DFT results

r2SCAN run on hexagonal Ca2PdCuAs2 [#187], spin polarization neglected finished: bulk modulus = 73 GPa
r2SCAN run on monoclinic In3AlTe6 [#6] finished: bulk modulus = 15 GPa
r2SCAN run on ScIr3C [Pm-3m] finished: bulk modulus = 269 GPa
r2SCAN+rVV10 run on tetragonal GdFe2Si2 [#139] finished: bulk modulus = 130 GPa